First-principles data

compound & system & theory & remark & stable charge across the gap of In0.5Ga0.5As [e] \\
\hline
substitutional As on the Al site near the interface of Al$_{2}$O$_{3}$ on cation-terminated In$_{0.5}$Ga$_{0.5}$As(001) & 5.8 Å into the amorphous Al2O3 from interface 1, the upper cation-terminated (001) face of In0.5Ga0.5As against Al2O3, at a site bonded to 5 O & HISS & one site in one model; shallow levels aren't counted; includes a wider rearrangement of the stack & 0.00 \\